According to N12, Ir₃Se₂Te₄ (C2/m) has an energy of formation of -0.3 eV per atom. According to PBEsol+DMFT, a (100) film of MnAl3 (about 9 Å thick, with In for the outermost Al) has a theoretical band gap of 0.0 eV. At the DFT-HSE06 level, LaRhGeO (P4/nmm) shows a density of states within about 0.2 eV of the Fermi level of 0.172 states/eV per atom. According to DFT-HSE06, GaB2P3 (Imm2) has an energy of formation of -0.3 eV per atom. At the DFT-PBEsol level, Cu₅Pt₆Sb (001) (Immm) (11.9 Å slab) shows a density of states within about 0.2 eV of the Fermi level of 0.478 states/eV per atom. According to BEEF-vdW, 2H delafossite copper(I) aluminate (101̄0) (4.9 Å slab) has an ionization potential of 5.0 eV. At the WC level, Ta2NbGe2 (P4/mbm) shows a density of states within about 0.2 eV of the Fermi level of 0.565 states/eV per atom. At the DFT-PBEsol level, the (001) surface of BaCa2Sn (Cmcm) (18.0 Å film) shows a surface energy of 0.6 J/m². At the DFT-HSE06 level, Al₅CoMn₄ (110) (P4/mmm) (3.9 Å slab) shows a theoretical band gap of 0.0 eV. At the r2SCAN+D3(BJ)-ATM level, the (010) surface of Cu2SiS3 (Fdd2) (16.5 Å film) shows an ionization potential of 5.3 eV. At the r2SCAN+D3(BJ)-ATM+SOC level, a neutral Ru-on-Ir antisite defect (RuIr) (site 2 of 2) in Ir₃RuSc₄ (I4/mmm) (32-site supercell) shows a density of states within about 0.4 eV of the Fermi level of 0.329 states/eV per atom. At the BEEF-vdW level, SrGeOSe₂ (P2₁2₁2₁) shows a hole mass (harmonic mean over directions) of 0.843 m_e. According to PET-OMAD-S (machine-learned potential), Ag2AsS3 (Imm2) has a lowest optical phonon at the zone centre (negative if imaginary) of 44.58 cm⁻¹. According to PET-OMat-S (machine-learned potential), Al₃CoTa₂ (P6₃/mmc) has a bulk modulus of 164 GPa. According to PET-OMat-S (machine-learned potential), CoNb₃C₄ (Pm3̄m) has an elastic Debye temperature of 707.3 K. At the B3LYP level, ordered In₀.₂₅Ga₀.₅Al₀.₂₅As (I4̄) shows a theoretical band gap of 1.6 eV.